DFT results

HSE06@PBE gives a (110)-oriented slab of InP (about 12 Å thick, with Sb for the outermost P) a valence band maximum below the vacuum level of 4.5 eV.
DFT (PBE) predicts that the ordered Si₁.₅Ge₀.₅C (100) surface [#119] (9.8 Å film) has an average nearest-neighbor distance ⟨d_NN⟩ of 1.966 Å, a distance between the top and bottom atomic planes of the slab of 9.601 Å and a separation of the closest pair of atoms of 1.817 Å.
PBE+D3(BJ) gives a nanosheet of Sb₂S₃ [#12] (2 layers) an energy of cleavage of 0.3 J/m².
DFT (r2SCAN) predicts that GeSb2Se2Te2 [R3m] has a calculated E_gap (HOMO-LUMO) of 0.193 eV.